an isolated pair of neutral Li and O atoms, lowest electronic state found, relative to the separate atoms by scalar-relativistic PBE0 (remark: not checked against measurements) → interaction potential at an internuclear distance of 1.2 Å -1.177 eV, interaction potential at an internuclear distance of 1.3 Å -2.302 eV
manganese at the coincidence-lattice interface between the (111) face of Cu and the (0001) face of Ti, areal solute density 1/0.66 nm⁻², commensurate 4:3 surface cells, θ = 30°, ε(Ti) = -0.6%, -0.6% by PBEsol (remark: not checked against measurements; an idealized interface, with no sites tried inside the Ti) → E_seg at the most favorable segregation site, relative to a substitutional site in bulk Cu (negative if bound) -0.10 eV
gas-phase reaction SnCl4 + H2O → SnCl3(OH) + HCl by transition-state theory on ωB97M-V//PBE0-D3(BJ) (remark: not checked against measurements; the barrier from the reactants' complex may be much higher) → log10 of the reaction frequency per molecule (s⁻¹) in 100 Pa of co-reactant at 200 °C -3.6, log10 of the reaction frequency per molecule (s⁻¹) in 100 Pa of co-reactant at 300 °C -2.4, log10 of the reaction frequency per molecule (s⁻¹) in 100 Pa of co-reactant at 400 °C -1.5
Se-site-doped 2H-WSe2 (P63/mmc) with an atomic ratio As/(Se + As) of 2.08% (6.7×10²⁰ cm⁻³), layered bulk crystal, periodic neutral dopants, pristine r2SCAN+rVV10 cell, no SOC by HSE06 on r2SCAN+rVV10 geometries (remark: not checked against measurements) → doping-induced valence band edge shift (aligned at the host cores) 0.122 eV, spectral weight retained by the valence band edge 95 %, arsenic character of the valence band edge 3.1 %, change in CBM energy due to doping, with the host atom cores as reference 0.032 eV, conduction-band-edge spectral weight after doping 99 %, As-projected weight of the conduction-band edge 0.2 %
AlN(0001) fully covered by NH2 and NH3 in a 3:1 ratio, one per top Al site, reaction N-H* + Ru(EtCp)(dmpd) → N-Ru(dmpd)* + EtCpH (Ru(EtCp)(dmpd) = (2,4-dimethylpentadienyl)(ethylcyclopentadienyl)ruthenium), 1.00 nm² supercell by rev-vdW-DF2//r2SCAN+rVV10 (remark: not checked against measurements; the polar slab has an unscreened field) → reaction energy before product desorption, relative to the separated reactants 2.17 eV, reaction energy from the separated reactants to the separated products 3.51 eV, reaction energy between isolated reactants and isolated products, surface annealed 0.70 eV, ΔE_des (gaseous product) 1.33 eV
a-InGaZnO4 (cooling rate 3 K/ps), O atom (bonded to 1 In, 2 Ga and 1 Zn; 2.49 Å from the defect) at an O vacancy (charge +2; the missing O was bonded to 3 In and 1 Zn; nearest metals In at 2.2 Å, In at 2.3 Å, In at 2.6 Å, Zn at 2.7 Å and Ga at 3.1 Å) by HSE06 on r2SCAN geometries (remark: such values missed their lab check; a learned potential made the glass) → electric quadrupole coupling constant C_Q of the O-17 nucleus -1.36 MHz
wurtzite GaN with Gd on 4.17% of the cation sites, stress-free, one quasi-random Ga46Gd2N48 cell, single domain by r2SCAN+rVV10 (remark: this method missed its lab check) → piezoelectric charge coefficient (d33) 3.3 pm/V, piezoelectric charge coefficient (d31) -1.7 pm/V, piezoelectric charge coefficient (d15) -3.7 pm/V, film piezoelectric modulus d33,f under substrate clamping, along c 2.37 pm/V
(0001) face of beta-Si3N4 covered with 6.0 OH and 6.0 NH per nm², ordered monolayer of the silanetriol C8H20O3Si (O-H* + R-Si(OH)3 → O-Si(OH)2R* + H2O, R = octyl) by BEEF-vdW on rev-vdW-DF2 geometries (remark: not checked against measurements; the silanes aren't cross-linked; a small difference, which magnifies errors) → grafting energy per additional molecule between grafting densities of 2.00 and 4.00 nm⁻² (negative = favourable) -0.2 eV
CsCl-type ScAl(110) with a flat, clean surface, 128 Å² surface cell by r²SCAN (remark: the bare face reconstructs in this cell) → top interlayer relaxation Δd_12 (negative = contraction) -0.3 %
4H-SiC (P63mc) with Bi on 6.25% of the C sites (3.0×10²¹ cm⁻³), periodic array of neutral dopants, site beside 4 Si (hexagonal), at the undoped r2SCAN lattice, site symmetry 3m, no spin-orbit coupling by LAK on r2SCAN geometries (remark: not checked against measurements; another form is close in energy, and other methods may prefer it; the conduction band edge is ill-defined) → shift on doping of the fourth-lowest level into which the conduction band edge splits (minority spin) 0.398 eV, spectral weight of the fourth-lowest level into which the conduction band edge splits (minority spin) 33 %
pristine CoSi2(111) terminated by a complete Si–Co–Si triple layer, C atom (bonded to H, 2 C and Pt, and to Si of the surface) of intact adsorbed Pt(MeCp)Me3, θ = 0.91 nm⁻² by PBEsol ΔSCF on r2SCAN+rVV10 geometries (remark: not checked against measurements) → core-level C 1s binding-energy shift (relative to C bonded to H, 2 C and Pt in gaseous Pt(MeCp)Me3, 1.41, 1.43 and 2.33 Å from its heavy neighbours, after adding the adsorbate-free surface's work function) -0.28 eV
gas-phase reaction In(NEtMe)3 + H2S → In(NEtMe)2(SH) + HNEtMe by r2SCAN-D4//PBE0-D3(BJ) (remark: not checked against measurements) → ΔrH(298 K) -84.4 kJ/mol